We ran LAK on r2SCAN geometries on an In atom (bonded to 5 O; to 6 O without the defect; 2.14 Å from the defect) at an O vacancy (charge 0; the missing O was bonded to 1 In, 2 Ga and 1 Zn; nearest metals Ga at 1.6 Å, In at 2.1 Å, Ga at 2.2 Å, Zn at 2.5 Å and Ga at 2.9 Å) in low-density amorphous InGaZnO4 (4.75 g/cm³) (remark: such values missed their lab check, which had only other elements; a learned potential made the glass) and found that its quadrupole coupling constant C_Q of ¹¹⁵In is -171 MHz.